Calculated properties

Crystal & Symmetry & System & Method & Remark & Result \\
\hline
ScZrSnC & P63mc, #186 & (11-20) facet, 6.7 Å thick & PBEsol & - & surface energy 1.9 J/m² \\
TiGeN2O & Cc & - & MACE-MPA-0+D3(BJ) (machine-learned potential) & - & energy of formation -1.2 eV per atom \\
Sr2SnSbP & Cm, #8 & - & PET-OMat-S (machine-learned potential) & - & volume 32 Å³ per atom \\
Sc2S3 & P-3m1 & sheet, 3 layers & rMS-RPBEl & - & hole mass (harmonic mean over directions) 1.156 m_e \\
Hf3Co2Zn3 & P-62m, #189 & (10-10) facet, 17.4 Å thick & HSE06 & doubtful: it includes the strain energy of another functional's geometry & surface energy 2.3 J/m² \\
ScTiPd6 & P4/mmm & neutral Pd vacancy (next to 8 Pd and 4 Ti), 32-atom cell, from the pure elements & TM & doubtful: it includes the strain energy of another functional's geometry & defect formation energy 2.4 eV \\
MgSnIn4Se8 & R3m, #160 & neutral selenium monovacancy (V_Se) (next to 3 In and 1 Sn), 28-atom cell, chemical potentials of the pure elements & SevenNet-0 (machine-learned potential) & - & defect formation energy 0.9 eV \\
Nb2Pd9Bi & P4/mmm, #123 & neutral palladium monovacancy (V_Pd) (site 1 of 4), 24 atoms per supercell & r2SCAN-L & - & density of states within about 0.4 eV of the Fermi level 0.690 states/eV per atom \\